Formula & Space group & System & Functional & Remark & IP [eV] & expt. \\
\hline
Ba$_{3}$Sc$_{4}$O$_{9}$(02-27) slab & R-3m & top layer Ba$_{3}$Sc$_{4}$O$_{9}$, then Ba$_{3}$Sc$_{4}$O$_{9}$, from the bulk band edges & r2SCAN meta-GGA & - & 4.56 & - \\
MgGaF$_{5}$(001) slab & C222$_{1}$ & top layer a half-occupied layer of F, then F, from the bulk band edges & r2SCAN meta-GGA & - & 10.82 & - \\
PdTe$_{2}$O$_{5}$(110) slab & C2/c & top layer Te (out of TeO$_{2}$), then O, 2 O (out of TeO$_{2}$) and Te, from the bulk band edges & r²SCAN+rVV10 & - & 4.56 & - \\
Ba$_{4}$P$_{2}$O(112) slab & I4/mmm & top layer a half-occupied layer of O, then P, from the bulk band edges & HSE06 hybrid DFT & - & 3.29 & - \\
Bi$_{2}$TeO$_{6}$(110) slab & Cmce & top layer a half-occupied layer of TeO$_{2}$, then O, from the bulk band edges & HSE06 hybrid DFT & - & 7.46 & - \\
SrBi$_{2}$Ta$_{2}$O$_{9}$ (strontium bismuth tantalate) & Aea2 & (100) slab, top layer a half-occupied layer of O, then SrBi$_{2}$Ta$_{2}$O$_{3}$, from the bulk band edges & HSE06 hybrid DFT & - & 7.80 & - \\
CuMg$_{2}$GaS$_{4}$(001) slab & I-42m & top layer a half-occupied layer of Mg, then 2 S, from the bulk band edges & r2SCAN meta-GGA & - & 6.56 & - \\
BaCoN$_{3}$(001) slab & C2/m & top layer N, then N and Ba, from the bulk band edges & r2SCAN meta-GGA & - & 4.28 & - \\
CaVO$_{2}$(21-34) slab & R-3m & top layer CaVO$_{2}$, then CaVO$_{2}$, from the bulk band edges & r²SCAN+U & - & 2.50 & - \\
MgB12C2 & Imma & (011) surface, ending in 2 B over Mg, from the bulk band edges & r2SCAN meta-GGA & - & 5.41 & - \\
rhombohedral Co$_{3}$B$_{7}$O$_{13}$Cl boracite(11-20) slab & - & top layer a half-occupied layer of O, then B (out of B$_{2}$O$_{2}$), O, a half-occupied layer of Co$_{2}$O$_{2}$, a half-occupied layer of B, a half-occupied layer of Co$_{2}$O$_{2}$, O, BO$_{2}$ (out of B$_{2}$O$_{2}$), a half-occupied layer of O and 4 O, from the bulk band edges & r²SCAN+U & - & 6.85 & - \\
C4H14MnN8O6 & P-1 & (121) surface, ending in H over H, O, H and CHNO2, from the bulk band edges & HSE06 hybrid DFT & - & 5.54 & - \\
BaPuO3 & Pnma & (100) surface, ending in 2 O over BaO, from the bulk band edges & r2SCAN meta-GGA & - & 3.83 & - \\
Li$_{2}$CuO$_{2}$ (lithium cuprate) & Immm & (011) slab, top layer Li, then O, from the bulk band edges & r2SCAN meta-GGA & - & 3.32 & - \\
GdZnAsO(101) slab & P4/nmm & top layer As, then ZnO, from the bulk band edges & r2SCAN meta-GGA & - & 4.85 & - \\
CoB$_{2}$O$_{4}$ (cobalt metaborate) & C2/c & (100) slab, top layer B, then 2 O, from the bulk band edges & r²SCAN+U & - & 6.45 & - \\
orthorhombic TmVO$_{3}$(121) slab & - & top layer 2 O, then 2 O and O, from the bulk band edges & r²SCAN+U & 4f levels left out & 4.77 & - \\
antifluorite rubidium selenide(110) slab & Fm-3m & top layer a half-occupied layer of Rb$_{2}$Se, then Rb$_{2}$Se, from the bulk band edges & HSE06 hybrid DFT & - & 4.08 & - \\
ZnO (zinc oxide) & P6$_{3}$mc & (10-10) slab, top layer Zn$_{2}$O$_{2}$, then Zn$_{3}$O$_{3}$, from the bulk band edges & HSE06 hybrid DFT & - & 6.96 & ZnO (zincite, P63mc): ionisation energy = 7.8 eV (film, nanostructure, nanocrystalline coating, surface not cleaned in vacuum, XPS valence band edge) \\
Zn$_{2}$Ge$_{3}$O$_{8}$(110) slab & C2/m & top layer O, then O and Zn, from the bulk band edges & r2SCAN meta-GGA & - & 7.74 & - \\
In4As3P & Pmm2 & (010) surface, ending in InAs over InAs and InP, from the bulk band edges & HSE06 hybrid DFT & - & 5.22 & - \\
CdI2-type cobalt(II) bromide(10-11) slab & - & top layer Br, then Co, from the bulk band edges & r²SCAN+U+rVV10 & - & 7.47 & - \\
T-yttrium tantalate(112) slab & I4$_{1}$/a & top layer O, then 2 O, from the bulk band edges & r2SCAN meta-GGA & - & 7.85 & - \\
chalcopyrite magnesium silicon phosphide(101) slab & - & top layer a half-occupied layer of P, then Mg, from the bulk band edges & r2SCAN meta-GGA & - & 5.08 & - \\
CaVO$_{3}$(010) slab & P-1 & top layer O, then VO, from the bulk band edges & r²SCAN+U & - & 6.21 & - \\
BaSb$_{2}$F$_{8}$(100) slab & C2/m & top layer F, then Sb, from the bulk band edges & r²SCAN+rVV10 & - & 7.72 & - \\
Na$_{2}$AgAs(110) slab & Cmcm & top layer Na, then As, from the bulk band edges & HSE06 hybrid DFT & - & 3.36 & - \\
RbGdSe$_{2}$(10-14) slab & R-3m & top layer Se, then RbGd, from the bulk band edges & r²SCAN+rVV10 & - & 4.78 & - \\
In$_{2}$GeSe$_{4}$(110) slab & C2/m & top layer Se, then In, from the bulk band edges & r²SCAN+rVV10 & - & 5.14 & - \\
K$_{3}$NdV$_{2}$O$_{8}$(10-1) slab & P2$_{1}$/m & top layer KO$_{3}$, then KV, from the bulk band edges & HSE06 hybrid DFT & 4f levels left out & 6.60 & - \\
BaMnAsF(112) slab & P4/nmm & top layer BaAs, then Mn$_{2}$F$_{2}$, from the bulk band edges & r2SCAN meta-GGA & - & 3.57 & - \\
AgVOF$_{4}$(001) slab & P2$_{1}$/c & top layer F, then F, from the bulk band edges & HSE06 hybrid DFT & - & 9.26 & - \\